Computed values

With r2SCAN, we obtain for the Hf-Ni-Au compound Hf₂Ni₃Au (P4mm) (remark: metallic, and in good metals electrons carry most of the heat) a Pugh's ratio B/G of 2.78, a speed of sound (longitudinal) of 4.36 km/s, a transverse sound velocity of 2.15 km/s, an average sound velocity of 2.41 km/s, a θ_Debye of 291 K and a κ_min of 0.79 W m-1 K-1.
Calculations on the Ba-Mg-Pt-Ag compound BaMgPtAg (R3m) with r2SCAN (remark: metallic, and in good metals electrons carry most of the heat) yield a Pugh's ratio B/G of 2.05, a speed of sound (longitudinal) of 3.27 km/s, a transverse sound velocity of 1.78 km/s, an average sound velocity of 1.98 km/s, a θ_Debye of 199 K and a κ_min of 0.43 W m-1 K-1.
Calculations on the Y-Ni-Al compound Y₁₀NiAl₃ (P6₃/mmc) with r2SCAN (remark: metallic, and in good metals electrons carry most of the heat) yield a Pugh's ratio B/G of 1.85, a speed of sound (longitudinal) of 4.58 km/s, a transverse sound velocity of 2.57 km/s, an average sound velocity of 2.86 km/s, a θ_Debye of 282 K and a κ_min of 0.59 W m-1 K-1.
With r2SCAN, we obtain for the Pt-Cu-Al compound Pt₄Cu₅Al (P-1) (remark: metallic, and in good metals electrons carry most of the heat) a Pugh's ratio B/G of 3.24, a speed of sound (longitudinal) of 4.51 km/s, a transverse sound velocity of 2.11 km/s, an average sound velocity of 2.37 km/s, a θ_Debye of 299 K and a κ_min of 0.87 W m-1 K-1.
Calculations on Mn₁₁Ge₈ (manganese germanide) (Pnma) with r2SCAN (remark: metallic, and in good metals electrons carry most of the heat) yield a Pugh's ratio B/G of 1.28, a speed of sound (longitudinal) of 4.72 km/s, a transverse sound velocity of 2.92 km/s, an average sound velocity of 3.22 km/s, a θ_Debye of 397 K and a κ_min of 1.0 W m-1 K-1.
With r2SCAN, we obtain for the Sr-Ca compound Sr₇Ca (Fm-3m) (remark: metallic, and in good metals electrons carry most of the heat) a Pugh's ratio B/G of 1.96, a speed of sound (longitudinal) of 2.89 km/s, a transverse sound velocity of 1.59 km/s, an average sound velocity of 1.78 km/s, a θ_Debye of 139 K and a κ_min of 0.23 W m-1 K-1.
Calculations on YPd4Au3 (Pmma) with r2SCAN (remark: metallic, and in good metals electrons carry most of the heat) yield a Pugh's ratio B/G of 3.69, a speed of sound (longitudinal) of 3.84 km/s, a transverse sound velocity of 1.71 km/s, an average sound velocity of 1.93 km/s, a θ_Debye of 224 K and a κ_min of 0.61 W m-1 K-1.
Calculations on CoAuS₂ (cobalt gold sulfide) (P6₃/mmc) with r2SCAN yield a Pugh's ratio B/G of 2.42, a speed of sound (longitudinal) of 4.79 km/s, a transverse sound velocity of 2.47 km/s, an average sound velocity of 2.77 km/s, a θ_Debye of 321 K and a κ_min of 0.82 W m-1 K-1.
Calculations on MnCo3 (I4/mmm) with r2SCAN (remark: metallic, and in good metals electrons carry most of the heat) yield a Pugh's ratio B/G of 1.78, a speed of sound (longitudinal) of 6.22 km/s, a transverse sound velocity of 3.52 km/s, an average sound velocity of 3.92 km/s, a θ_Debye of 516 K and a κ_min of 1.4 W m-1 K-1.
With r2SCAN, we obtain for the Y-Rh-Ga compound Y₃Rh₅Ga₂ (P4/mbm) (remark: metallic, and in good metals electrons carry most of the heat) a Pugh's ratio B/G of 2.38, a speed of sound (longitudinal) of 4.95 km/s, a transverse sound velocity of 2.57 km/s, an average sound velocity of 2.87 km/s, a θ_Debye of 327 K and a κ_min of 0.82 W m-1 K-1.
Calculations on CsCrCl3 (C2/c) with r2SCAN+U+rVV10 yield a Pugh's ratio B/G of 2.07, a speed of sound (longitudinal) of 3.00 km/s, a transverse sound velocity of 1.63 km/s, an average sound velocity of 1.81 km/s, a θ_Debye of 179 K and a κ_min of 0.38 W m-1 K-1.
Calculations on big-cube Zr₄Cu₂O with r2SCAN (remark: metallic, and in good metals electrons carry most of the heat) yield a Pugh's ratio B/G of 2.24, a speed of sound (longitudinal) of 5.61 km/s, a transverse sound velocity of 2.97 km/s, an average sound velocity of 3.32 km/s, a θ_Debye of 388 K and a κ_min of 0.99 W m-1 K-1.
With r2SCAN, we obtain for ZnNiOS (P6₃mc) a Pugh's ratio B/G of 2.51, a speed of sound (longitudinal) of 5.77 km/s, a transverse sound velocity of 2.94 km/s, an average sound velocity of 3.30 km/s, a θ_Debye of 411 K and a κ_min of 1.1 W m-1 K-1.
Calculations on LaAuN (lanthanum gold nitride) (I4/mmm) with r2SCAN yield a Pugh's ratio B/G of 4.89, a speed of sound (longitudinal) of 3.54 km/s, a transverse sound velocity of 1.42 km/s, an average sound velocity of 1.61 km/s, a θ_Debye of 174 K and a κ_min of 0.47 W m-1 K-1.
Calculations on YOsH5 (Cmcm) with r2SCAN yield a Pugh's ratio B/G of 1.79, a speed of sound (longitudinal) of 4.58 km/s, a transverse sound velocity of 2.59 km/s, an average sound velocity of 2.88 km/s, a θ_Debye of 417 K and a κ_min of 1.3 W m-1 K-1.
Calculations on V3Rh2Pt (P4/mmm) with r2SCAN (remark: metallic, and in good metals electrons carry most of the heat) yield a Pugh's ratio B/G of 2.15, a speed of sound (longitudinal) of 5.80 km/s, a transverse sound velocity of 3.11 km/s, an average sound velocity of 3.47 km/s, a θ_Debye of 432 K and a κ_min of 1.2 W m-1 K-1.
Calculations on WO(PO4) (C2/c) with r2SCAN+U yield a Pugh's ratio B/G of 1.33, a speed of sound (longitudinal) of 5.33 km/s, a transverse sound velocity of 3.27 km/s, an average sound velocity of 3.61 km/s, a θ_Debye of 465 K and a κ_min of 1.2 W m-1 K-1.
With r2SCAN, we obtain for the La-Pd-Cu-Ga compound LaPdCu₂Ga₂ (Cmmm) (remark: metallic, and in good metals electrons carry most of the heat) a Pugh's ratio B/G of 2.62, a speed of sound (longitudinal) of 4.46 km/s, a transverse sound velocity of 2.24 km/s, an average sound velocity of 2.51 km/s, a θ_Debye of 289 K and a κ_min of 0.74 W m-1 K-1.
Calculations on Ca₂Ru₂O₇ (calcium ruthenium oxide) (Ima2) with r2SCAN yield a Pugh's ratio B/G of 1.80, a speed of sound (longitudinal) of 7.49 km/s, a transverse sound velocity of 4.23 km/s, an average sound velocity of 4.71 km/s, a θ_Debye of 610 K and a κ_min of 1.7 W m-1 K-1.
Calculations on Cu3Ag2 (P4/nmm) with r2SCAN (remark: metallic, and in good metals electrons carry most of the heat) yield a Pugh's ratio B/G of 3.89, a speed of sound (longitudinal) of 4.20 km/s, a transverse sound velocity of 1.84 km/s, an average sound velocity of 2.07 km/s, a θ_Debye of 257 K and a κ_min of 0.76 W m-1 K-1.
With r2SCAN, we obtain for the Co-Ni compound CoNi₃ (Imm2) (remark: metallic, and in good metals electrons carry most of the heat) a Pugh's ratio B/G of 2.53, a speed of sound (longitudinal) of 6.06 km/s, a transverse sound velocity of 3.08 km/s, an average sound velocity of 3.45 km/s, a θ_Debye of 469 K and a κ_min of 1.4 W m-1 K-1.
Calculations on SrRh₆Ge₃Si (P-6m2) with r2SCAN (remark: metallic, and in good metals electrons carry most of the heat) yield a Pugh's ratio B/G of 2.15, a speed of sound (longitudinal) of 5.66 km/s, a transverse sound velocity of 3.03 km/s, an average sound velocity of 3.39 km/s, a θ_Debye of 405 K and a κ_min of 1.1 W m-1 K-1.
Calculations on Cu₃O₄ (copper oxide) (Ibam) with r2SCAN (remark: metallic, and in good metals electrons carry most of the heat) yield a Pugh's ratio B/G of 1.91, a speed of sound (longitudinal) of 5.20 km/s, a transverse sound velocity of 2.89 km/s, an average sound velocity of 3.22 km/s, a θ_Debye of 435 K and a κ_min of 1.3 W m-1 K-1.
Calculations on Cu₃AuF₈ (copper gold fluoride) (P-1) with r2SCAN yield a Pugh's ratio B/G of 1.89, a speed of sound (longitudinal) of 2.85 km/s, a transverse sound velocity of 1.59 km/s, an average sound velocity of 1.77 km/s, a θ_Debye of 222 K and a κ_min of 0.59 W m-1 K-1.